First-principles data

Task: estimate the r2SCAN meta-GGA result for Zr3BeO (space group Cmcm).
Answer: magnetic moment 0.00 μB/atom

Q: What does r2SCAN meta-GGA give for the (210) face of epsilon-FeSi (space group P213)?
A: The surface energy is 2.30 J m⁻².

Task: estimate the r2SCAN meta-GGA result for RuMn2Ba3O9 (space group R-3m).
Answer: K_0 111 GPa

Q: What does r2SCAN (on a learned potential's structures, which DFT didn't relax again where its forces were small, with any size correction from that potential's own relaxations) give for FeLa3O6 (space group Cmc21) (remark: here with no correction for the supercell's size)?
A: The activation barrier for oxygen vacancy migration in three dimensions is 1.26 eV.

Task: estimate the r2SCAN+rVV10 result for a neutral Te vacancy in AgCuInGaTe4 (space group I-4) (Te-rich).
Answer: ΔE_f 2.34 eV

Task: estimate the r2SCAN meta-GGA result for Ti4CaSr3O12 (space group C2).
Answer: volume 11.8 A^3/atom

Task: estimate the HSE06+D3 result for Ga(CH2N2)(CH4N2)(CH5PO3N2)2(PO3)(OH)2·H2O (space group P1).
Answer: magnetic moment 0.00 μB/atom

Q: What does HSE06 hybrid DFT give for PdK2C2 (space group P-3m1)?
A: The magnetic moment is 0.00 μB/atom.